Calculations on CaMnCl4 in P2/m, no. 10 with r2SCAN+rVV10 yield a Hill-averaged shear modulus G_H of 11.74 GPa, an isotropic Young's modulus in the Voigt–Reuss–Hill (VRH) scheme of 29.80 GPa, a maximum site-projected spin moment of 4.538 Bohr magnetons and a Poisson's ratio (Hill) of 0.269.